Calculated properties

HSE06 ΔSCF on r²SCAN+rVV10 geometries predicts that a surface Zr atom (bonded to 6 O, and to Se of the adsorbate; 0.8 Å below the adsorbate-free surface's top heavy atom; one of 2 alike) beside reacted H2Se (split into HSe (on Zr) and H (on O)) on clean m-ZrO₂(1̄11) (adsorption density 0.75 nm⁻²) (remark: its lab check passed, but had no case like this; its calibration, in a metal, may not carry over; other products may be lower; less sure for a transition metal in a compound) has a core-level Zr 3d5/2 binding energy (from the vacuum level of the adsorbate-free surface, calibrated to one measured line) of 186.51 eV.